Computed values

When VTaCs<sub>2</sub>Br<sub>6</sub> [P-3m1] is calculated with r2SCAN+U+rVV10, the mean atomic volume is 30.8 A^3/atom.
We ran DFT-PBE on Mg<sub>3</sub>Nd [R-3m] and found that its ΔE<sub>f</sub> is -0.09 eV per atom.